We ran r²SCAN ΔSCF on r²SCAN+rVV10 geometries on an N atom (in C8H20MoN3; bonded to C and Mo; accepting an H bond from O; one of 2 alike) of the adsorbed product of the step O-Mo(NtBu)2(NMe2)* + NH3 → O-Mo(NtBu)2(NH2)* + HNMe2 (earlier: Mo(NtBu)2(NMe2)2 binds at O-H and loses NMe2 as HNMe2) on α-cristobalite SiO2(101) with 4.9 Q³ silanols/nm² (adsorbate coverage of 0.61 per nm²) (remark: not checked against measurements; the product may have lower forms) and found that its core-level N 1s binding-energy shift (relative to N bonded to C and Mo in gaseous Mo(NtBu)2(NMe2)2) is 0.88 eV, its initial-state part of the N 1s shift (relative to N bonded to C and Mo in gaseous Mo(NtBu)2(NMe2)2) is 1.28 eV and its final-state (screening) part of the N 1s shift (relative to N bonded to C and Mo in gaseous Mo(NtBu)2(NMe2)2) is -0.40 eV. We ran RPBE ΔSCF on r²SCAN+rVV10 geometries on an N atom (bonded to 2 C and Zr, and to Ir of the surface; one of 2 alike) of intact adsorbed Zr(NMe2)4 on Ir(111) slab with a p(2×2) array of O adatoms in threefold fcc positions (¼ monolayer) (adsorbate coverage of 0.98 per nm²) (remark: not checked against measurements) and found that its N 1s core-level shift (CLS) referenced to N bonded to 2 C and Zr in a free Zr(NMe2)4 molecule, with the adsorbate-free substrate's work function added is 0.50 eV. We ran r²SCAN ΔSCF on r²SCAN+rVV10 geometries on an N atom (bonded to 2 C, and to 2 Mo of the surface) of intact adsorbed imidazole on Mo(110) surface with a 1/2 ML (2×1) oxygen overlayer in threefold sites (adsorbate coverage of 0.89 per nm²) (remark: not checked against measurements; at best metastable, as a reacted form is lower) and found that its core-level N 1s binding-energy shift (relative to N bonded to 2 C in gaseous imidazole, after adding the adsorbate-free surface's work function) is 0.51 eV, its initial-state part of the N 1s shift (relative to N bonded to 2 C in gaseous imidazole, after adding the adsorbate-free surface's work function) is 3.55 eV and its final-state (screening) part of the N 1s shift (relative to N bonded to 2 C in gaseous imidazole, after adding the adsorbate-free surface's work function) is -3.04 eV. When an N atom (in N2, which has no bond to the surface; bonded to N; accepting an H bond from O; one of 2 alike) of reacted N2O (split into N2 (with no bond to the surface) and O (on Ti)) on O/TiN(111) (1 ML in bulk-continuation N sites, 1/3 of the O present as OH) (adsorbate coverage of 1.08 per nm²) is calculated with r²SCAN ΔSCF on r²SCAN+rVV10 geometries (remark: not checked against measurements; an idealized termination; other products may be lower; a charge-transfer final state, so the main line may lie higher), the N 1s binding energy shift relative to N bonded to N in gas-phase N2O, after adding the work function of the adsorbate-free surface is -4.27 eV and the final-state contribution ΔE_final to the N 1s BE shift from N bonded to a neighboring N in gaseous N2O (vacuum-referenced by adding the adsorbate-free surface's work function) is -4.02 eV.